LDA gives hexagonal HfTe (space group P-6m2) a formation energy per atom of -0.80 eV per atom.